formula  symmetry  system  theory  remark  result
Al3 As4 In3 Sb2  P3m1, #156  -  MACE-MPA-0 (machine-learned potential)  without LO-TO splitting  highest Γ-point phonon frequency 337 cm-1
Br3 Cl1 Cs2 Hg1  Immm, #71  ε_biax = +1% in the (100) plane  DFT-HSE06  -  computed minimum direct energy gap 3.087 eV